| formula | space group | case | theory | remark | result |
|---|---|---|---|---|---|
| tetragonal rutile SnO2 | - | Mg atom occupying a Sn lattice site (MgSn), total magnetic moment 1 μB for q = -1 and 0 μB for q = -2 | DD-r2SCAN | such values missed their lab check | vertical PL energy, conduction band electron captured by the defect at q = -1 0.73 eV; Franck-Condon photoionization energy for electron release from charge -2 3.21 eV; classical (Franck-Condon) emission energy for radiative hole capture at charge -2 0.78 eV; Franck-Condon photoionization energy for hole release from charge -1 3.26 eV |
| monoclinic Ga2O3 | - | N–vacancy defect pair (NO–VGa), mean bond lengths 1.84 Å to the 4 O neighbours of the Ga site and 1.87 Å to the 3 Ga neighbours of the O site, net magnetization 1 μB at charge +1 and 2 μB at charge 0, metastable configuration of charge +1 | HSE06 hybrid DFT | it has rearranged away from the named sites; the same atoms are lower as another defect; one charge is never the lowest (negative U); the host also self-traps holes; such energies were too low in their lab check | classical (Franck-Condon) emission energy for radiative hole capture at charge 0 0.49 eV |
| zinc atom replacing aluminum at the Σ3 [1-10](111) symmetric tilt grain boundary in RuAl of CsCl type | - | 0.62 nm² per solute atom | DFT (PBEsol) | not checked against measurements; the fracture surfaces are metastable | Rice-Wang embrittlement energy per solute atom, signed negative for embrittlers and positive for cohesion enhancers, solute at its lowest-energy site on either fracture surface -0.27 eV |
| Si(100)-(2×1) with coadsorbed OH and H (one pair per dimer, all OH along one edge of the dimer row) | - | band of the symmetric Hf-O stretch of O bonded to Hf and Si (mixed with the Si-O stretch of O bonded to Hf and Si; one mode per cell) at the reacting site after the step O-H* + O-HfCl3* → (O)2HfCl2* + HCl (earlier: HfCl4 binds at O-H and loses Cl as HCl), cell covering 1.2 square nanometres | rev-vdW-DF2 | not checked against measurements; the product may have lower forms | infrared intensity per cell for polarization perpendicular to the surface 0.0 km/mol |
| Mo | Im-3m | Mg_Mo-C_i pair, 108-site supercell, pair separation 3.50 Å, 2 common host neighbors, C coordinated by 6 Mo | RPBE on rescaled r2SCAN geometries | not checked against measurements; the interaction reaches far, so further shells and periodic images may matter | binding energy E_b (positive values indicate an attractive interaction) 0.219 eV |
| gas-phase reaction InCl2(Me-amd) → InCl2 + Me-amd | - | Me-amd: N,N'-dimethylacetamidinato | a collision-limit estimate on CCSD(T)//PBE0-D3(BJ) | not checked against measurements; the program warned about an electronic state | log10 k_∞ (s⁻¹), upper bound, 200 °C -18.4; log10 k_∞ (s⁻¹), upper bound, 300 °C -11.6; log10 k_∞ (s⁻¹), upper bound, 400 °C -6.9 |
| α-cristobalite SiO2(101), θ(F) = 4.9 nm⁻² | - | etch step (*O)SiF3 + Cl(g) → *O• + SiClF3(g) (Cl• breaking the last Si-O back bond, from the Si side; once the site has reacted with 2 HF), simulation cell with a 1.63 nm² cross-section parallel to the surface | r2SCAN+rVV10 | this method missed its lab check on barriers; semilocal DFT tends to lower or remove radicals' barriers | ΔE‡ relative to the adsorbed state 1.47 eV; reverse activation energy from the adsorbed products 0.31 eV; max_(i<j) (E_j − E_i) along the reaction path, including desorption 1.60 eV |
| Al7BN8 | Cm | Bi on Al's site, an ordered alloy, on the 4b site with 4 N neighbours at a mean 1.88 Å | HSE06 hybrid DFT | the carriers may be the host's own; a charge may not be stable | lowest value of q among the stable charge states -2 e |
| W (bcc) sigma-5 (210)[001] symmetric tilt boundary containing Mg | - | 0.90 nm² per solute atom | r2SCAN meta-GGA | not checked against measurements | free-surface segregation energy, ΔE_seg^FS, relative to substitutional solute in bulk W, for the lowest-energy site on either fracture surface (negative = segregation favored) -2.94 eV |
| amorphous In-Ga oxide (In:Ga = 1:5) | - | Ga atom (bonded to 4 O; 3.73 Å from the defect) at an O vacancy (charge 0; the missing O was bonded to 3 Ga; nearest metals Ga at 1.5 Å, Ga at 1.6 Å, Ga at 2.3 Å, In at 3.5 Å and Ga at 3.7 Å) | LAK on r2SCAN geometries | such values missed their lab check; a learned potential made the glass | ⁷¹Ga quadrupole coupling constant (C_Q) -18.2 MHz |
| reaction Si(CH3)3(N(C(CH3)(NCH(CH3)2))(CH(CH3)2))* → Si(CH3)2(N(C(CH3)(NCH(CH3)2))(CH(CH3)2))* + CH3* on Co(0001) | - | - | harmonic transition-state theory on rev-vdW-DF2 | this method missed its lab check on barriers | log10(k_1/s⁻¹), forward step, T = 200 °C -3.0; log10(k_1/s⁻¹), forward step, T = 300 °C -0.9; log10(k_1/s⁻¹), forward step, T = 400 °C 0.5; log10 of the backward rate constant in site⁻¹ s⁻¹ at 300 °C and unit coverages -7.9; log10 of the fraction of gas-phase collisions with the surface that lead to reaction at 300 °C -11.1 |
| GaAs | F-43m | B on Ga's site at the Ga core of the 90° Shockley partial, Burgers vector 1/6⟨112⟩, line along ⟨110⟩, glide plane (111), core structure: glide set, with the double-period reconstruction, one defect per 16.0 Å of line | r2SCAN meta-GGA | this method missed its lab check in Si | defect–dislocation binding energy at E_F = E_V + 0.21 eV, positive for attraction 0.50 eV; defect–dislocation binding energy at E_F = E_V + 0.82 eV, positive for attraction 0.46 eV |
| aminated m-HfO2(001) with 3.8 bridging NH2/nm² and 3.8 bridging OH/nm² | - | surface Hf atom (bonded to 5 O and N, and to O of the adsorbate; 1.2 Å below the adsorbate-free surface's top heavy atom) beside reacted CoCp(CO)2 (turned into C7H7CoNO2 (with NH2 from the slab, on Hf)), surface concentration Γ = 0.95 nm⁻² | r2SCAN+rVV10 | the surface is metastable, as it has a lower form; other products may be lower | distance from Hf to its nearest bonded O neighbour 2.00 Å; longest Hf–O bond length 2.24 Å; Hf–N bond length 2.22 Å; substrate–adsorbate bond distance d(Hf–O) 2.41 Å |
| fluorinated bixbyite Y2O3(111), with 3.1 bridging F per nm² | - | recoil ejection of O from the surface, kick along the outward normal to the O atom, which has 3 O-Y bonds to the surface and lies 0.55 Å below the highest atom, 1.94 nm² cell at 0 K, one trajectory after a recoil of 10.79 eV | r2SCAN molecular dynamics | - | ΔE_pot at 4.78 fs 0.84 eV; ΔE_pot at 9.93 fs 2.96 eV; ΔE_pot at 14.83 fs 4.96 eV; ΔE_pot at 21.88 fs 6.65 eV; ΔE_pot at 30.25 fs 7.60 eV; ΔE_pot at 38.07 fs 8.11 eV |
| Si-O bond breaking by acid hydrolysis (H3O⁺, aqueous) in the Si(OSiH3)F2-OSiH3 cluster model of SiO2 | - | 1 further explicit water, etchant at 1 mol/L, associative path | ωB97M-V/C-PCM//B3LYP-D4 | this method missed its lab check; with so few waters the separated reactants lie too high, so the etchant seems too reactive | Gibbs free energy change from the separated reactants to the fourth intermediate (an adduct) at 25 °C 91.2 kJ/mol; Gibbs free energy of the fifth intermediate (adduct) relative to the separated reactants at 25 °C 90.2 kJ/mol; Gibbs free energy of the fourth transition state (Si-O bond cleavage) relative to the separated reactants at 25 °C 88.9 kJ/mol; product-complex free energy at 25 °C, referenced to the free reactants 64.7 kJ/mol |
| N2O(ads) → N2(ads) + O(ads) on Ru(0001) with 1.3 nm⁻² of preadsorbed hexafluoroacetylacetonate | - | 1.59 nm² cell, hfac: hexafluoroacetylacetonate | r2SCAN+rVV10//rev-vdW-DF2 | the same calculation in rev-vdW-DF2 missed its lab check on clean surfaces' barriers; the clean surface's cell may differ in width | change in transition-state energy from the clean surface, with both energies relative to the gas 0.15 eV |
| GaN | - | P–F defect pair (P_N–F_i), Cs geometry, charge q = +1 | HSE06 at r2SCAN's lattice | - | F-P bond distance at the defect site 1.656 Å |
| Y-doped polar orthorhombic HfO2 (Pca2₁) with Y on 6.25% of cation sites and charge-compensating vacancies on 1.56% of O sites | - | ε = +3% (biaxial), (001) film, Hf30Y2O63 SQS supercell, uniform P reversal, oxygen moving across the cation planes via a Pbcm structure | HSE06 on r2SCAN+rVV10 geometries | - | calculated energy gap (at the transition state) 4.51 eV |
| amorphous ternary oxide containing gallium and zinc in a mole ratio of 1 to 5 | - | Zn atom (neighbours O at 1.87, 1.93 and 1.96 Å; nearest metal Zn at 2.72 Å; 2.69 Å from the defect) at an O vacancy (charge +2; the missing O was bonded to 4 Zn; nearest metals Zn at 2.1 Å, Zn at 2.6 Å, Zn at 2.7 Å, Zn at 2.8 Å and Zn at 3.4 Å) | r2SCAN ΔSCF | not checked against measurements; a learned potential made the glass; without the cell's charged background, about 0.2 eV higher per unit of positive charge | Zn 2p core-level binding energy shift relative to the Zn average in the defect-free film 0.88 eV |
| Ta | Im-3m | He hopping between interstitial positions | r2SCAN + harmonic transition-state theory | not checked against measurements; rough, as the barrier is comparable to kT | log10 of the diffusion coefficient in m²/s at 100 °C -8.5; log10 of the diffusion coefficient in m²/s at 400 °C -7.9; log10 of the diffusion coefficient in m²/s at 800 °C -7.6; activation energy for diffusion from the Arrhenius slope at 400 °C 0.10 eV; log10 of the diffusion pre-exponential factor D_0 (m²/s) at 400 °C -7.1 |
| reaction RhF6* → RhF5* + F* on Si-terminated MnP-type RhSi(011) (axes b < a < c) precovered with 12.6 H per nm² | - | 1.58 nm² of surface per periodic cell | rev-vdW-DF2 | this method missed its lab check on clean surfaces' barriers; it may split as it lands | E_TS − E_IS, with the adsorbed reactant as initial state 0.16 eV |
| beta-Si3N4 | P63/m | C on Si's site next to Hf on Si's site, charge -1, spin 1/2, about Cs symmetry, nucleus: C with 3 N at 1.38 to 1.46 Å, part of the defect and with the most spin | r2SCAN on HSE06 geometries | in a test radical the isotropic part was over 25% off the all-electron value | ¹³C Fermi contact term a 195 MHz; anisotropic ¹³C HFC A_aniso (A∥ = A_iso + 2A_aniso) 78.3 MHz |
| AlN | - | Sc–vacancy defect pair (ScAl–VAl), total magnetic moment 2 μB for q = -1 and 1 μB for q = -2 | DD-r2SCAN | - | total mass-weighted distortion ΔQ (-1/-2) 1.30 amu^½ Å; largest atom displacement on changing charge state, -1/-2 0.15 Å |
| the reaction SiHCl3* → SiHCl2* + Cl* on Si-terminated NiSi2(111) precovered with 15.6 Si per nm² | - | 1.15 nm² cell | rev-vdW-DF2 | the saddle is mainly another motion than the bond's breaking | stretched Si-Cl bond length in the TS geometry (bond breaking) 2.21 Å; TS imaginary mode frequency with a frozen slab (absolute value) 28 1/cm; transition-state net Bader charge of the adsorbate -0.50 e; ZPE difference between transition state and initial state -0.03 eV |